Simulation summary

HSE06-D3(BJ)//r²SCAN+rVV10 gives the ligand transfer F* + Al(C2H5)3 → C2H5* + AlF(C2H5)2, which hands C2H5 to a top Al atom (originally bonded to 2 O and 2 F) on amorphous Al2O3 with 7.2 F/nm² (1.11 nm² supercell) (remark: not checked against measurements; one patch of a glass that a learned potential made; the surface is metastable, as it has a lower form) a pre-reaction adsorption energy, negative for a bound state of -1.88 eV, a ΔE (separated reactants → separated products) of -0.34 eV, an energy of reaction from the isolated reactants to the adsorbed products, without desorption of -1.39 eV and a ΔE_des of the gaseous product of 1.05 eV.
LAK on r²SCAN geometries predicts that an H on metal at interstitial H (charge -1) in amorphous InGaZnO4 (remark: such values missed their lab check, which had only other elements; a learned potential made the glass; some sites aren't minima in HSE06; some sites include a lasting rearrangement of the glass; most sites probably have a lower form) has a size of the quadrupole coupling C_Q of ²H, mean over the 10 sites where it's bonded to 2 In of 0.060 MHz and a mean abs(C_Q) of ²H over 13 sites coordinated by 1 In and 1 Zn of 0.067 MHz.
LAK on r²SCAN geometries predicts that an O atom (bonded to 1 In, 1 Ga and 1 Zn; 3.83 Å from the defect) at an O vacancy holding one H (charge +1; as H on metal; the missing O was bonded to 1 In, 1 Ga and 2 Zn; nearest metals Zn at 1.9 Å, Zn at 2.0 Å, Ga at 2.4 Å, In at 2.4 Å and Zn at 2.9 Å) in a-In–Ga–Zn–O with cation ratio In:Ga:Zn = 1:3:6 (remark: such values missed their lab check; a learned potential made the glass) has a ¹⁷O quadrupolar coupling constant C_Q of 5.05 MHz.
PBE0-D3(BJ)//ωB97X-D3(BJ) predicts that the gas-phase ligand exchange Pt(CH3)3Cp + Zn(C2H5)2 → Pt(C2H5)(CH3)2Cp + Zn(C2H5)(CH3) (remark: not checked against measurements) has a reaction enthalpy ΔHr (298 K) of -21.3 kJ/mol.
PBEsol on r²SCAN geometries predicts that Ir solute in hexagonal Hf (hafnium) [P63/mmc] (remark: the same calculation in r2SCAN missed its lab check on differences between solutes) has an equilibrium vacancy-mechanism diffusion activation energy Q, measured from its lowest-energy site of 3.15 eV.
G0W0@ωB97X-D3(BJ)//ωB97X-D3(BJ) predicts that gaseous MnBr(CO)2 (name: bromodicarbonylmanganese) (remark: not checked against measurements) has an ionization energy of occupied level 13, counted from the highest, degenerate levels grouped of 15.8 eV, an ionization energy of occupied level 14, counted from the highest, degenerate levels grouped of 16.4 eV, an ionization energy of occupied level 15, counted from the highest, degenerate levels grouped of 16.6 eV, an ionization energy of occupied level 16, counted from the highest, degenerate levels grouped of 16.9 eV, an ionization energy of occupied level 17, counted from the highest, degenerate levels grouped of 19.9 eV and an ionization energy of occupied level 18, counted from the highest, degenerate levels grouped of 22.5 eV.
rev-vdW-DF2 predicts that RhO(1,1,1,5,5,5-hexafluoro-2,4-pentanedionate) on the Rh(100) surface (hfac: hexafluoroacetylacetonate) has a minimum Rh(ads)-Rh(surf) bond distance of 2.58 Å, a minimum bond length from adsorbed-species oxygen to surface rhodium of 1.99 Å, a minimum bond length from adsorbed-species carbon to surface rhodium of 2.13 Å, a d_max(Rh-O) within the adsorbate of 2.27 Å, an intra-adsorbate O–C bond length of 1.36 Å and a longest carbon-carbon bond length in the adsorbate of 1.53 Å.
rev-vdW-DF2 gives an ordered monolayer of the thiol C8H18S (R-SH → RS* + ½ H2, R = octyl) on unfunctionalized TiN(100) (remark: not checked against measurements; a small difference, which magnifies errors) an energy change per molecule added on taking the packing density from 3.20 to 3.74 per nm² (negative if energy is released) of -1.2 eV.
r²SCAN molecular dynamics predicts that the recoil ejection of OH from the surface of HBr-modified a-HfO2 (0.8 HBr per nm² added to the bare surface) (8.44 eV of recoil energy imparted along the outward normal to the entire OH moiety, attached via 2 O–Hf bonds with its O lying 1.17 Å beneath the topmost atom, 1.19 nm² simulation cell, 0 K, single run) (remark: a learned potential made the glass) has a Δz of OH at 5.62 fs of 0.54 Å, a Δz of OH at 11.84 fs of 1.07 Å, a Δz of OH at 17.74 fs of 1.50 Å, a Δz of OH at 25.74 fs of 2.00 Å, a Δz of OH at 36.02 fs of 2.52 Å and a Δz of OH at 47.8 fs of 3.00 Å.
HISS predicts that a pair made of a silicon-on-nitrogen antisite and aluminum replacing silicon in β-silicon nitride [P63/m] (N site in a shell of 3 Si, mean radius 1.73 Å, charge states +3 and +2 with net moments of 1 μB and 0 μB respectively, the +3 state being metastable) (remark: it has rearranged away from the named sites; one charge is never the lowest (negative U); such values missed their lab check) has a vertical transition energy for radiative electron capture, initial charge state +3 of 5.19 eV and a vertical optical transition energy for hole ionization at q = +3 of 1.44 eV.
r²SCAN predicts that an O atom (bonded to 1 In, 1 Ga and 1 Zn; 1.67 Å from the defect) at interstitial H (charge +1; as a hydroxyl; nearest metals Ga at 2.2 Å, Ga at 2.4 Å, Zn at 2.5 Å, In at 3.0 Å and In at 3.0 Å) in a-In–Ga–Zn–O with cation ratio In:Ga:Zn = 3:2:1 (remark: such values missed their lab check; a learned potential made the glass) has a ¹⁷O quadrupolar coupling constant C_Q of -3.60 MHz and an EFG asymmetry parameter η of 0.66.
PBE0-D3(BJ)//ωB97X-D3(BJ) gives the gas-phase dissociative ionization e⁻ + AsMe2(NiPr2) → AsMe(NiPr2) + CH3⁺ + 2 e⁻ (remark: not checked against measurements) a thermodynamic threshold energy at 0 K of 12.54 eV.
RPBE//r²SCAN+rVV10 gives the etch reaction FeCl2(s) + 2 Hhfac(g) → Fe(hfac)2(g) + 2 HCl(g) of bulk FeCl2 [C2/m] (remark: only r2SCAN+rVV10 has a lab check's verdict) a net reaction energy per atom removed of 0.28 eV.
r²SCAN gives a Ga atom (bonded to 5 O; 3.70 Å from the defect) at an O vacancy with one H 3.9 Å away (charge +1; as H on metal; the missing O was bonded to 1 In and 3 Zn; the metals nearest to the vacant site are Zn at 2.0 Å, Zn at 2.1 Å, Zn at 2.4 Å, In at 2.5 Å and In at 3.0 Å) in a-In–Ga–Zn–O with cation ratio In:Ga:Zn = 3:1:1 (remark: not checked against measurements; a learned potential made the glass; without the cell's charged background, about 0.2 eV higher per unit of positive charge; with the core hole its sign may differ) a Ga 1s binding energy shift without final-state effects, relative to the Ga average in the defect-free film of -0.18 eV and a Ga 1s binding energy shift in the initial-state approximation, relative to the same atom without the defect of 0.06 eV.
LAK on r²SCAN geometries predicts that crystalline BAs (F-43m) containing 3.12 Si_B impurities per hundred B sites (1.1×10²¹ cm⁻³) (periodically repeated neutral dopants, lattice constants fixed at the undoped r2SCAN values, no SOC) (remark: not checked against measurements) has a Fermi level referenced to the CBM in the charged, jellium-compensated undoped cell with as many conduction electrons of 0.292 eV.
r²SCAN gives a pair made of a missing scandium atom and magnesium replacing scandium in cubic scandium oxide (most stable configuration of each charge state) (remark: the spin is unsure; not checked against measurements) a lowest principal value of the force dipole tensor at defect charge q = 0 (positive when it dilates the crystal) of -5.9 eV, a P2 (q = 0), elastic dipole tensor eigenvalue with P1 ≤ P2 ≤ P3 (positive for expansion) of 3.9 eV and a P1 in the 0 charge state (elastic dipole principal values ordered P1 ≥ P2 ≥ P3, positive for dilatation of the crystal) of 6.8 eV.
r²SCAN+rVV10 gives a C atom (bonded to H, O and 2 C) of intact adsorbed AlMe2(OiPr) on 4H-SiC(0001) with each outermost Si capped by one OH (surface coverage 1.02 nm⁻²) (remark: an idealized termination) a bond length d(C-H) of 1.10 Å, a bond length d(C-O) of 1.45 Å, an interatomic distance between bonded C atoms of 1.52 Å and a height z (z = 0 at the top heavy atom of the adsorbate-free surface) of 3.0 Å.
harmonic transition-state theory on RPBE//rev-vdW-DF2 predicts that the bond-breaking step O3* → O2* + oxygen adatom on iridium (211) with a preadsorbed CH2CHCH2 density of 1.8 nm⁻² (supercell area of 1.09 nm²) (remark: no saddle, as the path falls straight to the products) has a log10 kb (s⁻¹ per site, unit coverages) at 300 °C of -10.6 and a log10 of the reactive sticking coefficient at 300 °C, neglecting site blocking by the layer of 0.0.
r²SCAN+rVV10//rev-vdW-DF2 predicts that MoF5* + SiH3* -> MoF4* + SiH3F* on Si-terminated Mo5Si3 (110) (remark: this method puts whole depositions too far uphill) has a ΔE_rxn (species adsorbed separately) of 0.01 eV.
r²SCAN gives B trapped at a vacancy of P in MoP [P-6m2] (B next to 6 Mo, including the vacancy's formation, B taken from B2H6 with release of H2, removed P referred to the pure element) (remark: not checked against measurements) a solution energy without ZPE correction of 1.37 eV and an E_sol (with ZPE) of 1.01 eV.
r²SCAN gives an O atom (bonded to 1 Ga and 2 Zn; 2.72 Å from the defect) at an O vacancy (charge 0; the missing O was bonded to 2 Ga and 1 Zn; nearest metals Ga at 1.6 Å, Ga at 1.8 Å, Zn at 2.5 Å, Zn at 3.0 Å and Zn at 3.4 Å) in a-GaZnO (Ga:Zn = 1:5) (remark: not checked against measurements; a learned potential made the glass; with the core hole its sign may differ) an O 1s binding energy shift without final-state effects, relative to the O average in the defect-free film of -0.03 eV and an O 1s binding energy shift in the initial-state approximation, relative to the same atom without the defect of 0.04 eV.
r²SCAN predicts that an O atom (bonded to 2 Ga and 1 Zn; 3.92 Å from the defect) at interstitial H (charge -1; as a hydroxyl; nearest metals Ga at 2.4 Å, Ga at 2.4 Å, Ga at 2.7 Å, Zn at 2.8 Å and Ga at 3.1 Å) in a-GaZnO (Ga:Zn = 2:1) (remark: such values missed their lab check; a learned potential made the glass; metals trap two of the electrons; includes a lasting rearrangement of the glass) has a ¹⁷O quadrupolar coupling constant C_Q of 5.23 MHz and an EFG asymmetry parameter η of 0.64.
HSE predicts that near-interfacial V_N (H added) in Si3N4/Si(001) (d_int = 0.3 Å (in a-Si3N4, from interface #1)) (remark: one site in one model; the defect moves or rebonds away from this site; its depth differs with its charge) has a total spin magnetization in charge state 0 of 0.00 μ_B, a shortest interatomic distance from the H atom to a bonded neighbour, Si, charge state 0 of 1.500 Å and an IAO charge on the hydrogen atom (q = 0) of -0.18 e.
DD-PBE0 on HSE06 geometries gives a pair made of substitutional magnesium and substitutional germanium in cubic C (carbon) [Fd-3m] (charge +1, spin 1/2, about Cs symmetry, nucleus: Ge with 4 C at 1.85 to 2.35 Å and 1 Mg at 2.25 Å, part of the defect, 2.45 Å from the atom with the most spin) (remark: the isotropic part lacks core polarization) an isotropic ⁷³Ge hyperfine constant of 19.3 MHz and a ⁷³Ge anisotropic hf coupling A_aniso (A∥ = A_iso + 2A_aniso) of 1.01 MHz.